Within r2SCAN+rVV10, a 5-layer stack of WSe2 in AbA BcB CbC BcB AbA stacking (sites lettered from the bottom, anions in capitals) (remark: not checked against measurements) is found to have a layer-layer binding energy per vdW interface of 22.21 meV Å⁻², a ΔV (top vacuum − bottom vacuum) of 0.0 mV and a P_2D (out of plane, positive upward) of 0.000 pC/m. Within r2SCAN+rVV10, a 5-layer stack of WS2 in AbA BcB CaC BcB CbC stacking (sites lettered from the bottom, anions in capitals) (remark: not checked against measurements) is found to have a layer-layer binding energy per vdW interface of 22.42 meV Å⁻², a ΔV (top vacuum − bottom vacuum) of -54.0 mV and a P_2D (out of plane, positive upward) of -0.478 pC/m.